1. wurtzite gallium nitride, (Ca_Ga + Li_i) complex, in its lowest form at each charge: r²SCAN (remark: one charge would lose its carrier to a band; not checked against measurements) charge-state transition level (0/+) referenced to the VBM -0.04 eV, pressure coefficient of the energy separation from the VBM up to the (+1/0) level 7 meV/GPa, linear pressure coefficient of E_CBM − ε(+1/0) 29 meV/GPa
2. 4H-silicon carbide, (N_C + N_i) complex, in its lowest form at each charge: HSE (remark: the pair may not be bound; not checked against measurements) charge-state transition level (+/2+) referenced to the VBM 0.38 eV, pressure coefficient of the energy separation from the VBM up to the (+2/+1) level 4 meV/GPa, linear pressure coefficient of E_CBM − ε(+2/+1) -1 meV/GPa
3. adatom of N on free-standing monolayer ZrNCl (β): r2SCAN+rVV10 + SOC (remark: the same atoms are lower as another defect; such values missed their lab check) charge-state transition level (0/+) referenced to the VBM -0.17 eV, charge-state transition level (0/+) under the CBM 2.36 eV, ε(+1/0) − E_vac -7.12 eV
4. A-type lanthanum oxide, (Y_La + Y_La) complex, in its lowest form at each charge: DD-r2SCAN (remark: its two charges lie on unlike sites or axes; not checked against measurements) charge-state transition level (0/+) referenced to the VBM 0.99 eV, pressure coefficient of the energy separation from the VBM up to the (+1/0) level -19 meV/GPa, linear pressure coefficient of E_CBM − ε(+1/0) 22 meV/GPa
5. baddeleyite-type hafnium oxide, (Ba_Hf + Ta_Hf) complex, net spin 0 μB at charge +1 and 1 μB at charge 0: HSE (remark: one charge is never the lowest (negative U)) charge-state transition level (0/+) referenced to the VBM 1.46 eV, charge-state transition level (0/+) under the CBM 4.26 eV
6. α-alumina, Pt_i defect, net spin 1 μB at charge -1 and 0 μB at charge -2, in a metastable form at charge -1: HISS (remark: one charge is never the lowest (negative U); this method missed its lab check) charge-state transition level (2−/−) referenced to the VBM 5.11 eV, charge-state transition level (2−/−) under the CBM 4.33 eV
7. zinc-blende InSb (F-43m), Bi on In's site: HSE (remark: an unsure finite-size correction; spin-orbit coupling matters here, and is left out; a lower state may be missing; this method missed its lab check) charge-state transition level (0/+) referenced to the VBM 0.36 eV, charge-state transition level (0/+) under the CBM 0.00 eV
8. ordered AlSb0.75As0.25 (P-43m), O_i defect, an ordered alloy: G₀W₀@r2SCAN + r2SCAN+rVV10 relaxation energies (remark: a lower state may be missing; spin-orbit coupling matters here, and is left out; not converged with the cell's size; not checked against measurements) charge-state transition level (0/+) referenced to the VBM 0.10 eV
9. ordered Ga0.5Al0.5Sb (P-4m2), Si_Al defect, an ordered alloy: r2SCAN+rVV10 with HSE06 band edges + a hydrogenic model with r2SCAN's band mass (remark: spin-orbit coupling matters here, and is left out; not converged with the cell's size; this method missed its lab check) charge-state transition level (0/+) referenced to the VBM 1.08 eV, charge-state transition level (0/+) under the CBM 0.01 eV
10. ordered Ga0.875Al0.125As (F-43m), Ta_Al defect, an ordered alloy: DD-RSH-CAM (remark: spin-orbit coupling matters here, and is left out; less sure for a partly filled d or f shell) charge-state transition level (0/+) referenced to the VBM 0.62 eV, charge-state transition level (0/+) under the CBM 1.08 eV
11. tetragonal perovskite barium titanate, Pd_Ba defect: HSE (remark: the perfect host is probably unstable at 0 K; less sure for a partly filled d or f shell; a charge may not be stable; the host's gap is unsure) charge-state transition level (2−/−) referenced to the VBM 3.19 eV, charge-state transition level (2−/−) under the CBM 0.16 eV
12. zinc-blende indium phosphide (F-43m), (Be_In + O_P) complex, in its lowest form at each charge: r²SCAN (remark: one charge would lose its carrier to a band) charge-state transition level (0/2+) referenced to the VBM -0.11 eV, pressure coefficient of the energy separation from the VBM up to the (+2/0) level -147 meV/GPa, linear pressure coefficient of E_CBM − ε(+2/0) 232 meV/GPa
13. MgZn3Se4 (P-43m), C on Se's site, an ordered alloy: DD-RSH-CAM (remark: a charge may not be stable) charge-state transition level (0/+) referenced to the VBM 0.83 eV, charge-state transition level (0/+) under the CBM 2.54 eV
14. F on S's site in free-standing monolayer WS2 (2H) under 2% biaxial compression: r2SCAN+rVV10 + SOC (remark: such values missed their lab check) charge-state transition level (0/+) referenced to the VBM 0.84 eV, charge-state transition level (0/+) under the CBM 0.92 eV, ε(+1/0) − E_vac -4.81 eV, charge-state transition level (−/0) referenced to the VBM 1.70 eV, charge-state transition level (−/0) under the CBM 0.06 eV, ε(0/-1) − E_vac -3.95 eV
15. c-boron nitride, Mn_i defect: r2SCAN with HSE06 band edges (remark: a lower state may be missing; less sure for a partly filled d or f shell; an unsure finite-size correction; the host's gap may be too narrow) charge-state transition level (+/2+) referenced to the VBM 1.08 eV, charge-state transition level (+/2+) under the CBM 4.71 eV
16. diamond cubic Si (Fd-3m), Au on Si's site next to interstitial Cr, net spin 3 μB at charge 0 and 4 μB at charge -1: HISS (remark: this method missed its lab check) charge-state transition level (−/0) referenced to the VBM 1.19 eV, charge-state transition level (−/0) under the CBM 0.23 eV
17. m-zirconia, Ba_Zr defect, net spin 2 μB at charge +2 and 1 μB at charge +1: DD-r2SCAN (remark: the same atoms are lower as another defect; the host itself traps this carrier about as well) charge-state transition level (+/2+) referenced to the VBM 0.96 eV, charge-state transition level (+/2+) under the CBM 5.05 eV
18. cubic yttrium oxide (Ia-3), (Al_Y + N_O) complex, in its lowest form at each charge: r²SCAN (remark: not checked against measurements) charge-state transition level (0/2+) referenced to the VBM 1.41 eV, pressure coefficient of the energy separation from the VBM up to the (+2/0) level -20 meV/GPa, linear pressure coefficient of E_CBM − ε(+2/0) 47 meV/GPa
19. cubic gallium arsenide, (V_As + H_i) complex, net spin 0 μB at charge +2 and 1 μB at charge +1, in a metastable form at charge +1: HSE (remark: one charge is never the lowest (negative U)) charge-state transition level (+/2+) referenced to the VBM 0.80 eV, charge-state transition level (+/2+) under the CBM 0.55 eV
20. B-Nb2O5 (C2/c), Li on Nb's site: DD-RSH-CAM charge-state transition level (−/+) referenced to the VBM 2.09 eV, charge-state transition level (−/+) under the CBM 2.73 eV
21. β-gallium oxide, Mo_Ga defect, on the Ga site with 6 O neighbours at a mean 2.00 Å, net spin 1 μB at charge +2 and 2 μB at charge +1: HISS (remark: this method missed its lab check) charge-state transition level (+/2+) referenced to the VBM 2.38 eV, charge-state transition level (+/2+) under the CBM 3.01 eV
22. an extra Ru atom in amorphous CaMgSi2O6, mean over cells' lowest sites: HSE06 on r2SCAN geometries (remark: not checked against measurements; a learned potential made the glass) charge-state transition level (3+/4+) referenced to the VBM 1.02 eV, charge-state transition level (2+/3+) referenced to the VBM 2.13 eV, charge-state transition level (0/2+) referenced to the VBM 3.71 eV, charge-state transition level (−/0) referenced to the VBM 4.09 eV
23. rutile tin dioxide, Bi_Sn defect, in its lowest form at each charge: HSE (remark: not checked against measurements) charge-state transition level (0/+) referenced to the VBM 2.43 eV, pressure coefficient of the energy separation from the VBM up to the (+1/0) level 39 meV/GPa, linear pressure coefficient of E_CBM − ε(+1/0) 16 meV/GPa
24. ordered Hf0.5Zr0.5O2 (Pc), (N_O + W_Hf) complex, an ordered alloy, in its lowest form at each charge: HSE (remark: its two charges lie on unlike sites or axes; not checked against measurements) charge-state transition level (−/0) referenced to the VBM 4.08 eV, pressure coefficient of the energy separation from the VBM up to the (0/-1) level -12 meV/GPa, linear pressure coefficient of E_CBM − ε(0/-1) 22 meV/GPa